Simulation summary

orthorhombic CsCuHfTe3 in Cmcm, #63
functional: r2SCAN+rVV10
density ρ: 6.64 g/cm^3
formation energy with respect to competing phases: -21 meV per atom
cohesive energy per atom: 4.11 eV per atom

Cd8Si8Sb15S in C2
functional: DFT-r2SCAN
density ρ: 5.17 g/cm^3
formation energy with respect to competing phases: 110 meV per atom
cohesive energy per atom: 2.71 eV per atom
D(E_F): 0.23 per eV per atom

hexagonal Hf2TaB6 in P6/mmm, #191
functional: DFT-r2SCAN
density ρ: 11.60 g/cm^3
formation energy with respect to competing phases: 15 meV per atom
cohesive energy per atom: 7.37 eV per atom
D(E_F): 0.19 per eV per atom

orthorhombic Y3GaO6 in Cmc2_1, #36
functional: DFT-r2SCAN
density ρ: 5.42 g/cm^3
formation energy with respect to competing phases: 1 meV per atom
cohesive energy per atom: 6.67 eV per atom

CaAl2S4 in Fddd
functional: DFT-r2SCAN
density ρ: 2.41 g/cm^3
formation energy with respect to competing phases: -47 meV per atom
cohesive energy per atom: 4.65 eV per atom

Cd2Zn2TeSe3 in C2
functional: DFT-r2SCAN
density ρ: 5.54 g/cm^3
formation energy with respect to competing phases: 27 meV per atom
cohesive energy per atom: 2.60 eV per atom

cubic NiBe in Pm-3m, #221
functional: DFT-r2SCAN
density ρ: 6.49 g/cm^3
formation energy with respect to competing phases: -81 meV per atom
cohesive energy per atom: 4.68 eV per atom
D(E_F): 0.53 per eV per atom
experiment: density = 6.25 g/cm³ (B2)

hexagonal La7Pd3 in P6_3mc, #186
functional: DFT-r2SCAN
density ρ: 6.96 g/cm^3
formation energy with respect to competing phases: -16 meV per atom
cohesive energy per atom: 4.52 eV per atom
D(E_F): 1.04 per eV per atom

hexagonal Dy3Hg5Tl in P6_3/mcm, #193
functional: DFT-r2SCAN
density ρ: 12.97 g/cm^3
formation energy with respect to competing phases: 12 meV per atom
D(E_F): 0.48 per eV per atom

B2 ScZn in Pm-3m
functional: r2SCAN+rVV10
density ρ: 5.01 g/cm^3
formation energy with respect to competing phases: -57 meV per atom
cohesive energy per atom: 3.36 eV per atom
D(E_F): 0.74 per eV per atom

SrV2O6 in C2/m
functional: DFT-r2SCAN
density ρ: 3.43 g/cm^3
formation energy with respect to competing phases: 18 meV per atom
cohesive energy per atom: 5.93 eV per atom

orthorhombic Y2Sc3Pd4Si6 in Immm, #71
functional: DFT-r2SCAN
density ρ: 5.70 g/cm^3
formation energy with respect to competing phases: 40 meV per atom
cohesive energy per atom: 5.28 eV per atom
D(E_F): 0.29 per eV per atom

La15YSi24O72 in P1
functional: DFT-r2SCAN
density ρ: 4.12 g/cm^3
formation energy with respect to competing phases: 43 meV per atom
cohesive energy per atom: 6.74 eV per atom

orthorhombic TlCu2TaS4 in Ama2, #40
functional: DFT-r2SCAN
density ρ: 5.65 g/cm^3
formation energy with respect to competing phases: 0 meV per atom
cohesive energy per atom: 4.47 eV per atom

orthorhombic ordered Mg0.5Cd0.5Se0.5S0.5 in Pna2_1, #33
functional: DFT-r2SCAN
density ρ: 4.00 g/cm^3
formation energy with respect to competing phases: 48 meV per atom
cohesive energy per atom: 3.24 eV per atom

rhombohedral CdIn4As4S in R3m, #160
functional: DFT-r2SCAN
density ρ: 5.37 g/cm^3
formation energy with respect to competing phases: 13 meV per atom
cohesive energy per atom: 2.97 eV per atom

hexagonal Sc10In3Sb3 in P-62m, #189
functional: DFT-r2SCAN
density ρ: 5.15 g/cm^3
formation energy with respect to competing phases: -1 meV per atom
cohesive energy per atom: 4.18 eV per atom
D(E_F): 0.51 per eV per atom

high-temperature BaSiO3
functional: DFT-r2SCAN
density ρ: 4.41 g/cm^3
formation energy with respect to competing phases: 15 meV per atom
cohesive energy per atom: 6.27 eV per atom
experiment: density = 4.399 g/cm³ (orthorhombic, 298 K)

orthorhombic LiMg14AlO16 in Pmmm, #47
functional: DFT-r2SCAN
density ρ: 3.57 g/cm^3
formation energy with respect to competing phases: 19 meV per atom
cohesive energy per atom: 5.28 eV per atom

rhombohedral Zr18B in R-3m, #166
functional: DFT-r2SCAN
density ρ: 6.33 g/cm^3
cohesive energy per atom: 5.74 eV per atom
D(E_F): 0.661 per eV per atom

trigonal Sc4V2O9 in P-3c1, #165
functional: DFT-r2SCAN
density ρ: 4.23 g/cm^3
formation energy with respect to competing phases: 55 meV per atom
cohesive energy per atom: 6.80 eV per atom

triclinic CuZn3InS5 in P1, #1
functional: DFT-r2SCAN
density ρ: 4.39 g/cm^3
formation energy with respect to competing phases: 11 meV per atom
cohesive energy per atom: 3.37 eV per atom

tetragonal Sc5Te in P4/mmm, #123
functional: r2SCAN+rVV10
density ρ: 4.10 g/cm^3
formation energy with respect to competing phases: 85 meV per atom
cohesive energy per atom: 4.32 eV per atom
D(E_F): 0.91 per eV per atom

InAlN2 in Pna21
functional: DFT-r2SCAN
density ρ: 5.55 g/cm^3
formation energy with respect to competing phases: 14 meV per atom
cohesive energy per atom: 4.74 eV per atom